Simulation summary

Formula; Symmetry; System; Method; Remark; Result
Ca2ZnO3; Immm; -; PBEsol+D3(BJ); -; "calculated maximum gap around the Fermi energy 2.887 eV; calculated occupied-unoccupied gap 2.887 eV"
L12 Au₃Cu; -; -; OFR2; -; electronic density of states near the Fermi level (within about 0.4 eV) 0.276 states/eV per atom
tetragonal MgIn₂Po₄; I4̄2m, tetragonal; -; r²SCAN+D3(BJ)-ATM; doubtful: it includes the strain energy of another functional's geometry; formation energy from the elements -0.42 eV per atom
CoAuSn6; R-3; Pt substituting for Au, 1 in 4; SOGGA11; -; electronic density of states near the Fermi level (within about 0.4 eV) 0.571 states/eV per atom
rhombohedral KTlO₂; R3̄m, rhombohedral; -; hybrid DFT (HSE06); -; "calculated maximum gap around the Fermi energy 2.082 eV; calculated occupied-unoccupied gap 2.082 eV"
orthorhombic La₃SiN₃O₂; Fmm2, orthorhombic; Se_O (14-fold site), 1 in 8; M06; -; "calculated maximum gap around the Fermi energy 3.621 eV; calculated occupied-unoccupied gap 3.621 eV"
tetragonal MgNb₂Ir₃; P4/mmm, tetragonal; -; OFR2; doubtful: it includes the strain energy of another functional's geometry; formation energy from the elements -0.51 eV per atom
Ca₂VO₄; -; thin (010)-oriented layer, about 14 Å thick (on the ordered crystal's own axes), with Pb for the outermost Ca; hybrid DFT (HSE06); doubtful; calculated VBM–CBM gap 1.63 eV